{"compound": "O-precovered Ru(0001) (0.25 ML, hcp sites, 2×2)", "system": "Br atom (bonded to 3 Ru of the surface) of adsorbed atomic Br, coverage 0.99 per nm²", "method": "PBEsol ΔSCF on r2SCAN+rVV10 geometries", "core-level Br 3d5/2 binding energy (from the Fermi level, calibrated to one measured line) [eV]": 69.22}
{"compound": "amorphous Si3N4 slab terminated by NH2 (4.3 nm⁻²) and NH (4.3 nm⁻²)", "system": "Br atom (in Br3Hf; bonded to Hf) of reacted HfBr4 (split into Br3Hf (on N) and Br (on Si)), coverage 0.86 per nm²", "method": "PBEsol ΔSCF on r2SCAN+rVV10 geometries", "remark": "its lab check passed, but had no case like this; one small patch, and a learned potential made the glass; the surface is metastable, as it has a lower form; other products may be lower", "core-level Br 3d5/2 binding energy (from the vacuum level of the adsorbate-free surface, calibrated to one measured line) [eV]": 72.69}
{"compound": "dimerized Si(100) (2×1) with a monolayer of Cl, one on each dimer atom", "system": "Br atom (bonded to Si of the surface) of reacted HfBr4 (split into Br3ClHf (with Cl from the slab, with no bond to the surface) and Br (on Si)), coverage 0.85 per nm²", "method": "HSE06 ΔSCF on r2SCAN+rVV10 geometries", "remark": "its lab check passed, but had no case like this; other products may be lower", "core-level Br 3d5/2 binding energy (from the vacuum level of the adsorbate-free surface, calibrated to one measured line) [eV]": 74.68}
{"compound": "bare NiSi(010), in the setting Pnma, whose b is the shortest axis", "system": "Br atom (in Br3Si; bonded to Si; one of 2 alike) of reacted SiBr4 (split into Br3Si (on Ni and Si) and Br (on Si)), coverage 0.89 per nm²", "method": "RPBE ΔSCF on r2SCAN+rVV10 geometries", "remark": "its lab check passed, but had no case like this; the thin slab distorts; the surface is metastable, as it has a lower form; other products may be lower", "core-level Br 3d5/2 binding energy (from the Fermi level, calibrated to one measured line) [eV]": 69.70}